crystal	case	theory	remark	Ag 3d5/2 core-level binding energy relative to E_F (calibrated against one experimental peak) [eV]	E_B(Ag 3d5/2) − E_B(substrate Ag 3d5/2) [eV]	Ag 3d5/2 initial-state shift vs. the substrate line [eV]	Ag 3d5/2 core-level shift from the substrate line (final-state part only) [eV]
bare Ag(111) surface	surface Ag atom (bonded to 9 Ag, and to Ti of the adsorbate; level with the adsorbate-free surface's top heavy atom; one of 2 alike) beside the adsorbed product of the step TiCl4 → TiCl3* + Cl*, 0.87 nm⁻² coverage	r²SCAN ΔSCF on r²SCAN+rVV10 geometries	its lab check passed, but had no case like this; the product may have lower forms	368.19	-0.13	-0.20	0.07